Computed values

compound	symmetry	method	remark	largest atomic moment [μB]	magnetisation [T]	size of the spin polarisation at Fermi level [%]	lead of parallel spins over the best other order [meV per magnetic atom]
hexagonal TmTe	P-6m2	r2SCAN	4f moments left out	0.29	0.17	12	5